As measured, CaTe2O5 (phase not stated) has a static permittivity of 19.3 (ceramic, at 10 GHz). According to r2SCAN+rVV10, CaTe2O5 (space group P21/c) has a static dielectric constant κ of 12.6.